{"compound": "B2 AlRu", "system": "ε_[110] = -1.6%, uniaxial", "method": "GGA-PBEsol", "λ_ep": 0.366, "mean free path of electrons at 300 K [nm]": 8.913}